Calculations on Ir growth on Ir(111) by thermal ALD, half-cycle A: Ir(acac)(CO)2, half-cycle B: HCOOH (doses: 10 Pa for 2 s then 100 Pa for 10 s, with 5 s purges, acac: acetylacetonate) with a mean-field microkinetic model on optB88-vdW//rev-vdW-DF2 (worse than guessing on published processes) (remark: this model missed its lab check; the model has no sink for the precursor's carbon, so any that stays limits growth; self-limited growth, with solid C favoured) yield a net growth per cycle (GPC) of Ir at 300 °C of 3.7 atoms/nm².